polar orthorhombic (Pca21) Hf0.5Zr0.5O2 with Sr on 3.12% of the cation sites and compensating vacancies on 1.56% of the O sites ((001) film at -3% biaxial strain, one quasi-random Zr16Hf15SrO63 cell, uniform polarization reversal with oxygen crossing the cation planes, through Pbcm) was studied in HSE06 on r²SCAN+rVV10 geometries, where its computed band gap Eg (at the transition state) equals 5.05 eV.

CH3OH* → CH2OH* + H* on Ru(0001) precovered with 2.0 CH2CHCHCH2/nm² (1.02 nm² surface supercell) was studied in RPBE//rev-vdW-DF2 (remark: the reactant is unbound in this method, so this means little), where its forward activation barrier from the adsorbed reactant equals 0.90 eV.

Within RPBE on rescaled r²SCAN geometries, the bound Ar–vacancy pair, with the vacancy on the Ta site, in Ta2N in P-31m (Ar surrounded by 4 N and 5 Ta, including the cost of creating the vacancy, relative to gas-phase Ar and pure elemental Ta) (remark: not checked against measurements) is found to have a solution energy without ZPE correction of 8.07 eV and a dissolution energy with r2SCAN zero-point correction of 8.12 eV.

Within HSE06 ΔSCF on r²SCAN+rVV10 geometries, an F atom (bonded to B) of intact adsorbed BF3 on amorphous HfO2 with a surface fluorine density of 6.7 nm⁻² (adsorbate coverage of 0.84 per nm²) (remark: not checked against measurements; one small patch, and a learned potential made the glass; the surface is metastable, as it has a lower form) is found to have a F 1s binding energy shift relative to F bonded to B in gas-phase BF3 of -3.06 eV.

Within optB88-vdW//rev-vdW-DF2, the reaction Cu(hfac)(vtms)(g) + 11/2 H2O2(g) → Cu(s) + vtms(g) + 5 CO2(g) + 3 H2O(g) + 6 HF(g) (hfac: hexafluoroacetylacetonate, vtms: vinyltrimethylsilane, SiC5H12) (remark: this method missed its lab check, putting depositions too far uphill) is found to have an electronic energy of reaction of -18.78 eV, a reaction free energy at 200 °C with each gas at 1 bar of -24.97 eV, a reaction free energy at 300 °C with each gas at 1 bar of -26.17 eV and a reaction free energy at 400 °C with each gas at 1 bar of -27.37 eV.

Within HSE06-D3(BJ)//r²SCAN+rVV10 with a CCSD(T) cluster correction, the ligand transfer F* + CCl4 → Cl* + CFCl3, which hands Cl to a top Si atom (originally bonded to 3 O and 1 F) on a-SiO2 surface, F surface density 4.1 nm⁻² (surface unit cell of 1.45 nm²) (remark: r2SCAN+rVV10 missed its lab check on barriers; a higher saddle may lie on the way; one patch of a glass that a learned potential made; the saddle covers only part of the step; the saddle may be that of another motion; the surface is metastable, as it has a lower form) is found to have an energy barrier from the adsorbed state of 2.66 eV, an energy of the transition state relative to the isolated reactants of 2.12 eV, a reverse activation barrier relative to the adsorbed products of 1.84 eV and an overall energy barrier, desorption included (largest energy rise from any state to any later state) of 2.66 eV.

the gas-phase dissociation AlMe3(thf) → AlMe3 + THF (thf: tetrahydrofuran) was studied in CCSD(T)//ωB97X-D3(BJ) (remark: not checked against measurements), where its D_0 equals 1.01 eV.

Within rev-vdW-DF2, the reaction CH4* → CH3* + H* on Al-terminated γ-TiAl(110) precovered with 10.2 CH3 per nm² (1.37 nm² surface supercell) (remark: this method missed its lab check on clean surfaces' barriers; the surface itself rearranges; the layer rearranges into a lower form than its reference; the layer has a lower arrangement that the search missed; counts from the reactant's rearranged layer; may include a further rebuilding of the surface) is found to have a forward activation barrier from the adsorbed reactant of 2.24 eV.

Within r²SCAN+rVV10, a Br atom (bonded to Si and Co of the surface; one of 2 alike) of reacted SiBr4 (split into Br2Si (on Co and Si) and 2 × Br (on Co and Si)) on adsorbate-free CoSi2(111) cut to expose an intact Si-Co-Si sandwich layer (adsorbate coverage of 0.91 per nm²) (remark: other products may be lower) is found to have a length of the Br-Si bond to the substrate of 2.35 Å, a length of the Br-Co bond to the substrate of 2.52 Å and a height h above the top non-H atom of the adsorbate-free slab of 1.8 Å.

An O atom (bonded to 2 Al at 1.80 to 1.95 Å and 1 Ta at 2.12 Å; 1.9 Å into the amorphous Al2O3 from the electrode's outer plane) in a stack of amorphous Al2O3 layer between (001)-oriented TaN electrodes was studied in r²SCAN (remark: one small model of the interface; the stack has a lower, rebuilt form), where its oxygen net charge from Bader partitioning of the ground-state density equals -1.61 e and its number of extra electrons on the core-ionised atom in bands within approximately 1 eV of the Fermi level equals 0.00.

Within r²SCAN, F trapped at a vacancy in Re in P63/mmc (vacancies in equilibrium, under 1 bar each of HF and H2, if no compound forms) (remark: not checked against measurements) is found to have a log10 of the equilibrium concentration of dissolved F in atoms per host atom at 100 °C of -61.4, a log10 of the equilibrium concentration of dissolved F in atoms per host atom at 400 °C of -36.0 and a log10 of the equilibrium concentration of dissolved F in atoms per host atom at 800 °C of -24.1.

Within PBEsol on r²SCAN geometries, Al_{i} in HfC in Fm-3m (remark: not checked against measurements) is found to have a dissolution energy of Al, referenced to bulk Al of 6.45 eV.